Computed values

Crystal & Space group & Functional & Result \\
\hline
monoclinic GaSrZn$_{11}$ & C2/m & DFT-r2SCAN & interband contribution to ε$_2$ at 3 eV 12; interband contribution to ε$_2$ at 5 eV 3.2 \\
Ni5Zn4In & P4/mmm & DFT-r2SCAN & interband contribution to ε$_2$ at 3 eV 6.6; interband contribution to ε$_2$ at 5 eV 7.0 \\
CoNi3 & Pmm2 & DFT-r2SCAN & interband contribution to ε$_2$ at 0.5 eV 60; interband contribution to ε$_2$ at 0.75 eV 39; interband contribution to ε$_2$ at 1 eV 32; interband contribution to ε$_2$ at 1.25 eV 37; interband contribution to ε$_2$ at 1.5 eV 35; interband contribution to ε$_2$ at 2 eV 26 \\
HoRu2Si2 & I4/mmm & DFT-r2SCAN & interband contribution to ε$_2$ at 3 eV 10; interband contribution to ε$_2$ at 5 eV 8.7 \\